Calculated properties

## In2B2AsSb3 (Pmm2)
PET-OMat-S (machine-learned potential) results
remark: doubtful: it relaxed to a cell whose proportions differ from the given one's by over 8%
elastic Debye temperature: 172.1 K